Computed values

compound	space group	system	functional	remark	result
PtGa₃(NO₂)₄(NO₃)₁₆	C2, no. 5	-	r2SCAN+rVV10	the magnetic order is undecided	magnetic moment 0.04 μB per atom
Cu₂BeSnS₄	I-4, no. 82	(100) surface	HSE06, as a correction to r2SCAN+rVV10	-	IP_HSE06 5.75 eV; E_vac − E_CBM (HSE06, most stable face) 3.98 eV
CuScS₂	P3m1, no. 156	-	r2SCAN+rVV10	-	formation energy from the elements -1.50 eV per atom
InHf₄N₃	P6₃/mmc, no. 194	(0001) surface	RPBE	on the Hf side of (0001), next to Hf	activation barrier Ea for CO(ads) dissociation calculated with the RPBE functional 0.82 eV; E_ads(dissociated CO, adjacent fragments, RPBE) -4.39 eV; ETS for CO dissociation in RPBE -1.397 eV
Hf₂₄PbSi₁₅	Imm2, no. 44	-	r2SCAN	-	volume 18.3 A^3/atom
YSc₅N₆	C2/m, no. 12	titanium-for-scandium substitution	a hydrogen-like model (on r2SCAN's band mass)	a hydrogen-like estimate	EC − ED (HSE06) 0.00 eV; HSE06 trap depth of the deepest defect level, relative to the nearest band edge 0.00 eV
Ag₂ZnSiTeS₃	P1, no. 1	-	r2SCAN+rVV10	-	theoretical band-gap energy 1.76 eV
Sc₅P₄Se	I4/m, no. 87	-	r2SCAN	-	magnetic moment 0.00 μB per atom